Calculations on cubic double perovskite Ba2BiTaO6 (external pressure of 10 GPa) with r²SCAN yield a hole mass (harmonic mean over directions) of 0.344 m_e.
Calculations on Rb3TaTe4 in I-43m (+3.6% biaxial strain in the (001) plane, other dimensions held) with r²SCAN yield a hole mass (harmonic mean over directions) of 0.945 m_e, an energy relative to the unstrained cell of 9.550 meV/atom and a mean in-plane stress, positive in tension of 0.907 GPa.
With WC, we obtain for Cs2TeCl4Br2 in I4/mmm a hole mass (harmonic mean over directions) of 1.793 m_e.
With DFT-LDA, we obtain for B2S2O9 in C2 (remark: doubtful) a hole mass (harmonic mean over directions) of 3.140 m_e.
Calculations on Al6Se5S in P3m1 (+3% (0001) biaxial strain) with GLLB-SC yield a hole mass (harmonic mean over directions) of 0.674 m_e.
With PBEsol+SOC, we obtain for GdAlH6 in R-3m a hole mass (harmonic mean over directions) of 0.323 m_e, a largest spin moment on one atom of 6.723 μB and a largest orbital moment on one atom, in size of 0.029 μB.
Calculations on Ba2NCl in R-3m with r²SCAN (remark: doubtful: two programs disagree under PBEsol) yield a hole mass (harmonic mean over directions) of 1.807 m_e.
Calculations on YInF6 in R-3 with r²SCAN (remark: doubtful) yield a hole mass (harmonic mean over directions) of 7.795 m_e.
With r2SCAN+rVV10, we obtain for Sn2SeTe in Cm a hole mass (harmonic mean over directions) of 0.164 m_e.
Calculations on Cd2SnO4 in Fddd with r2SCAN+D3(BJ) yield a hole mass (harmonic mean over directions) of 2.762 m_e.
Calculations on CFN in Imm2 (external pressure of 2 GPa) with mTASK yield a hole mass (harmonic mean over directions) of 2.973 m_e.
Calculations on ZrSnPt2S8 in C2/m (keeping the TiSnPt2S8 lattice) with r²SCAN (remark: doubtful) yield a hole mass (harmonic mean over directions) of 0.837 m_e.
Calculations on C3H12AlN in R3m (at 3 GPa) with DFT-LDA (remark: doubtful) yield a hole mass (harmonic mean over directions) of 2.696 m_e.
Calculations on Cs2UO2Cl4 (cesium uranyl chloride) in C2/m (+1.5% (001) biaxial strain) with r2SCAN+D4 (remark: doubtful) yield a hole mass (harmonic mean over directions) of 5.890 m_e.
With optB88-vdW, we obtain for C8H18N2Se4 in C2/m (keeping the C8H18N2S4 lattice) a hole mass (harmonic mean over directions) of 3.275 m_e.
Calculations on Sn3P4 in P-43m with GGA-PBEsol yield a hole mass (harmonic mean over directions) of 0.370 m_e and a median energy of the optical transitions of 3.024 eV.
With LAK, we obtain for Ba2AlNbO6 (barium aluminum niobate) in Fm-3m (+2% (111) biaxial strain) (remark: doubtful: the result may have an error that comes from the set-up or the analysis) a hole mass (harmonic mean over directions) of 1.333 m_e.
With r2SCAN+D3(BJ), we obtain for C6H6N2O4S in Cc (+0.75% shear strain between [001] and [010]) (remark: doubtful) a hole mass (harmonic mean over directions) of 2.865 m_e.
With DFT-LDA, we obtain for SiP2O6F2 in P-3 (remark: doubtful) a hole mass (harmonic mean over directions) of 2.683 m_e.
Calculations on SiS2 (silicon disulfide) in C2/m with SOGGA (remark: doubtful) yield a hole mass (harmonic mean over directions) of 0.398 m_e.
With GGA-PBEsol, we obtain for Y3NbO7 in Cmcm (biaxially strained by +2.4% in the (001) plane, cell otherwise fixed) a hole mass (harmonic mean over directions) of 1.903 m_e, an energy relative to the unstrained cell of 14.90 meV/atom and a mean in-plane stress, positive in tension of 7.293 GPa.
With GGA-PBEsol, we obtain for Ba3CaO4 in Cmmm a hole mass (harmonic mean over directions) of 0.900 m_e.
Calculations on HgZnO2 in R-3m (biaxially strained by -2.4% in the (10-10) plane, cell otherwise fixed) with GGA-PBEsol (remark: doubtful) yield a hole mass (harmonic mean over directions) of 1.186 m_e.
Calculations on BaHfS3 (barium hafnium sulfide) in R-3 with revTPSS (remark: doubtful) yield a hole mass (harmonic mean over directions) of 0.735 m_e.
Calculations on Al3BAs3Sb in Amm2 with r²SCAN yield a hole mass (harmonic mean over directions) of 0.239 m_e.
With DFT-LDA, we obtain for Ba2SnTe3 in C2/c (remark: doubtful) a hole mass (harmonic mean over directions) of 0.975 m_e.
With r2SCAN+D3(BJ), we obtain for C2N2Te3 in Pnma (+2.4% biaxial strain in the (100) plane) (remark: doubtful) a hole mass (harmonic mean over directions) of 1.531 m_e.
With HSE, we obtain for elpasolite Cs2NaYbCl6 (+2.4% (001) biaxial strain) (remark: doubtful) a hole mass (harmonic mean over directions) of 1.970 m_e.
With r²SCAN, we obtain for Li2HgGeS3Se in P1 (ordered P1 structure with 50% unlike-atom pairs) (remark: doubtful) a hole mass (harmonic mean over directions) of 0.591 m_e.
With DFT-LDA, we obtain for MgZnMo2O8 in P2 (remark: doubtful) a hole mass (harmonic mean over directions) of 2.109 m_e.
Calculations on InCdCrBr6 in P312 with GGA-PBEsol (remark: doubtful) yield a hole mass (harmonic mean over directions) of 0.501 m_e.
Calculations on C14N2H6SeS in P1 with r2SCAN+D3(BJ) (remark: doubtful) yield a hole mass (harmonic mean over directions) of 0.490 m_e.